Within DD-PBE0 on HSE06 geometries, a carbon dopant on an oxygen site in ferroelectric orthorhombic hafnium dioxide (charge -1, spin 1/2, on the O site with 4 Hf at a mean 2.18 Å, about C1 symmetry, nucleus: Hf with 6 O at 2.05 to 2.26 Å and 1 C at 2.13 Å, 2.13 Å from the atom with the most spin) (remark: the electron may be partly the host's own; the isotropic part lacks core polarization) is found to have an isotropic ¹⁷⁷Hf hyperfine coupling a of 7.15 MHz and an axial ¹⁷⁷Hf hyperfine coupling b (A∥ = a + 2b) of 2.74 MHz.